1. ZnCo2SbO6 (P1): r2SCAN+U average self-force constant of Zn 128 N/m, average self-force constant of Co 251 N/m, average self-force constant of Sb 543 N/m, average self-force constant of O 209 N/m